| compound | symmetry | system | theory | remark | ¹⁷⁷Hf Fermi contact hyperfine interaction [MHz] | ¹⁷⁷Hf anisotropic hyperfine parameter b (A∥ = a + 2b) [MHz] |
|---|---|---|---|---|---|---|
| monoclinic HfO₂ | P2₁/c, no. 14 | Sc_Hf-S_O, charge 0, spin 1/2, on the O site with 3 Hf at a mean 2.08 Å, about C1 symmetry, nucleus: Hf with 6 O at 2.07 to 2.19 Å and 1 S at 2.44 Å, 2.44 Å from the atom with the most spin | HSE | this charge is never the stable one; the isotropic part lacks core polarization | -14.7 | -0.68 |